formula	symmetry	system	functional	result
Sc$_{4}$As$_{3}$S	#65	-	isotropic Eliashberg theory in r2SCAN	superconducting temperature by isotropic Eliashberg theory in r2SCAN, with any correction for spin-orbit coupling 0.0 K
MgPd$_{2}$	#62	-	isotropic Eliashberg theory in r2SCAN	superconducting temperature by isotropic Eliashberg theory in r2SCAN, with any correction for spin-orbit coupling 0.0 K
La3YO	Pm-3m	-	isotropic Eliashberg theory in r2SCAN	superconducting temperature by isotropic Eliashberg theory in r2SCAN, with any correction for spin-orbit coupling 1.1 K
Ba$_{2}$Mg	#139	-	isotropic Eliashberg theory in r2SCAN	superconducting temperature by isotropic Eliashberg theory in r2SCAN, with any correction for spin-orbit coupling 0.0 K
Y$_{8}$C$_{3}$OS$_{4}$	#166	-	isotropic Eliashberg theory in r2SCAN	superconducting temperature by isotropic Eliashberg theory in r2SCAN, with any correction for spin-orbit coupling 0.0 K
La3As2Se	Immm	-	isotropic Eliashberg theory in r2SCAN	superconducting temperature by isotropic Eliashberg theory in r2SCAN, with any correction for spin-orbit coupling 0.0 K
Zr$_{3}$BN	#63	-	isotropic Eliashberg theory in r2SCAN	superconducting temperature by isotropic Eliashberg theory in r2SCAN, with any correction for spin-orbit coupling 1.7 K
Sc$_{2}$Zn	#139	-	isotropic Eliashberg theory in r2SCAN	superconducting temperature by isotropic Eliashberg theory in r2SCAN, with any correction for spin-orbit coupling 0.4 K
LaAl	#63	-	isotropic Eliashberg theory in r2SCAN	superconducting temperature by isotropic Eliashberg theory in r2SCAN, with any correction for spin-orbit coupling 0.0 K
CaNiIn$_{4}$	#63	-	isotropic Eliashberg theory in r2SCAN	superconducting temperature by isotropic Eliashberg theory in r2SCAN, with any correction for spin-orbit coupling 0.0 K
Ti$_{3}$ON	#44	spin-orbit: if heavy	isotropic Eliashberg theory in r2SCAN	superconducting temperature by isotropic Eliashberg theory in r2SCAN, with any correction for spin-orbit coupling 6.1 K
Sc$_{8}$ZrN$_{6}$	#148	-	isotropic Eliashberg theory in r2SCAN	superconducting temperature by isotropic Eliashberg theory in r2SCAN, with any correction for spin-orbit coupling 0.0 K
Li$_{5}$Ba$_{3}$Cd$_{2}$	#127	-	isotropic Eliashberg theory in r2SCAN	superconducting temperature by isotropic Eliashberg theory in r2SCAN, with any correction for spin-orbit coupling 0.8 K
YZr3N4	Pm-3m	-	isotropic Eliashberg theory in r2SCAN	superconducting temperature by isotropic Eliashberg theory in r2SCAN, with any correction for spin-orbit coupling 8.6 K
BaNi$_{2}$P$_{2}$	#139	-	isotropic Eliashberg theory in r2SCAN	superconducting temperature by isotropic Eliashberg theory in r2SCAN, with any correction for spin-orbit coupling 3.4 K
PrNiZn$_{4}$	#187	-	isotropic Eliashberg theory in r2SCAN	superconducting temperature by isotropic Eliashberg theory in r2SCAN, with any correction for spin-orbit coupling 1.4 K
CaLa2Cu6	P6/mmm	-	isotropic Eliashberg theory in r2SCAN	superconducting temperature by isotropic Eliashberg theory in r2SCAN, with any correction for spin-orbit coupling 0.5 K
La3RhSe2	Immm	spin-orbit: if heavy	isotropic Eliashberg theory in r2SCAN	superconducting temperature by isotropic Eliashberg theory in r2SCAN, with any correction for spin-orbit coupling 0.9 K
Y4BSe3	Cmmm	-	isotropic Eliashberg theory in r2SCAN	superconducting temperature by isotropic Eliashberg theory in r2SCAN, with any correction for spin-orbit coupling 0.0 K
Ti$_{8}$C$_{4}$N	#166	-	isotropic Eliashberg theory in r2SCAN	superconducting temperature by isotropic Eliashberg theory in r2SCAN, with any correction for spin-orbit coupling 0.0 K
Ti2BC	Cmcm	-	isotropic Eliashberg theory in r2SCAN	superconducting temperature by isotropic Eliashberg theory in r2SCAN, with any correction for spin-orbit coupling 0.2 K
LaRu2Al2B	P4/mmm	-	isotropic Eliashberg theory in r2SCAN	superconducting temperature by isotropic Eliashberg theory in r2SCAN, with any correction for spin-orbit coupling 0.0 K
Ga2Ti7O6	C2/m	-	isotropic Eliashberg theory in r2SCAN	superconducting temperature by isotropic Eliashberg theory in r2SCAN, with any correction for spin-orbit coupling 0.3 K
RuAgSn$_{4}$	#97	spin-orbit: if heavy	Eliashberg theory (on r2SCAN's linear response, with PBEsol's spin-orbit correction)	superconducting temperature by isotropic Eliashberg theory in r2SCAN, with any correction for spin-orbit coupling 0.5 K; superconducting temperature by anisotropic Eliashberg theory in r2SCAN, with any correction for spin-orbit coupling 0.5 K; electron-phonon coupling λ in r2SCAN, with any correction for spin-orbit coupling 0.46; logarithmic mean energy of the phonons that couple in r2SCAN, with any correction for spin-orbit coupling 10.7 meV; Sommerfeld coefficient γ in r2SCAN, with any correction for spin-orbit coupling 7.11 mJ/(mol K²); London penetration depth without defects in r2SCAN, with any correction for spin-orbit coupling 62 nm